Task: estimate the PBEsol+DMFT result for orthorhombic CoFeGe₄ (space group Cmmm, no. 65).
Answer: largest long-lived d-shell local moment in the paramagnetic state 0.434 μB, largest instantaneous d-electron local moment 1.680 μB and quasiparticle mass enhancement factor m*/mb 1.480

Q: What does HSE06 give for orthorhombic S₃SeSnSr₂ (space group Ama2, no. 40)?
A: The unit cell dimension a is 10.05 angstrom, the length of lattice vector b is 10.64 angstrom and the c-axis length is 7.462 angstrom.

Q: What does SOGGA11 give for a Cd atom occupying a Sn lattice site in ilmenite-type O₃SnZn (1 in every 8 substituted)?
A: The cell spin magnetic moment is 2 μB and the largest atomic spin magnetic moment is 0.202 μB.

Task: estimate the HSE06 result for a neutral P self-interstitial in orthorhombic P₆Pd₅PtSr₄ (space group Immm, no. 71) (32-site supercell, all Δμ = 0 relative to the elemental phases) (remark: doubtful: it includes the strain energy of another functional's geometry).
Answer: defect formation energy 2.48 eV

Q: What does rev-vdW-DF2 give for monoclinic AsP₂Sb₃Sc₆ (space group C2/m, no. 12)?
A: The average DOS within approximately ±0.4 eV of the Fermi level is 0.266 states/eV per atom and the energy relative to the composition-weighted average of Sc₂AsSb and Sc₂PSb in their R3̄m forms is 2.258 meV atom⁻¹.

Task: estimate the SCAN+rVV10 result for a Sb atom occupying a Te lattice site in tetragonal Bi₂O₂Te (space group I4/mmm, no. 139) (1 in every 5 substituted) (remark: doubtful: it includes the strain energy of another functional's geometry).
Answer: substitution energy E_sub 1.46 eV

Task: estimate the HSEsol result for the (110) facet of tetragonal Fe₄Rh₅Zn (space group P4/mmm, no. 123) (6.3 Å thick layer).
Answer: magnetization M 1.85 Bohr magnetons per atom

Task: estimate the PBEsol result for CaYIr (space group F-43m).
Answer: formation energy per atom -0.43 eV per atom

Q: What does r2SCAN give for orthorhombic BGaP₂ (space group Cmmm, no. 65)?
A: The V/N is 16.6 Å³/atom.

Task: estimate the PBEsol result for the (100) surface of Pd5Zn2Si (space group Pbam) (13.4 Å film).
Answer: average DOS within approximately ±0.2 eV of the Fermi level 0.320 states/eV per atom

Task: estimate the PET-OMAD-S (machine-learned potential) result for a Li atom occupying a Cd lattice site in trigonal As₂Cd₂Sr (space group P3̄m1, no. 164) (1 in every 12 substituted).
Answer: substitution energy E_sub -0.58 eV

Q: What does PBEsol give for cubic F₆MoSr (space group Fm3̄m, no. 225)?
A: The average DOS within approximately ±0.2 eV of the Fermi level is 0.960 states/eV per atom, the near-EF spin polarization is 100 %, the arithmetic mean of the Voigt and Reuss shear moduli is 18.57 GPa, the aggregate Young's modulus Y (VRH) is 49.82 GPa, the elastic stiffness constant C11 is 137.1 GPa and the elastic stiffness constant C12 is 10.07 GPa.

Q: What does HSE06 give for a neutral missing Nb atom in tetragonal perovskite NbO₃Sr (space group I4/mcm, no. 140) (30-atom simulation cell)?
A: The average DOS within approximately ±0.4 eV of the Fermi level is 0.054 states/eV per atom.

Task: estimate the r2SCAN+rVV10 result for the (110) facet of tetragonal Ni₄Ru (space group I4/m, no. 87) (4.0 Å thick layer).
Answer: surface energy γ 3.07 J/m²

Task: estimate the r2SCAN result for Bi substituting for Ga in D03 Fe3Ga (space group Fm-3m) (1 in 8).
Answer: substitution energy E_sub 2.51 eV

Q: What does PBEsol give for the (001) facet of orthorhombic Sc₃Se (space group Cmcm, no. 63) (8.5 Å thick layer)?
A: The work function φ is 3.23 eV.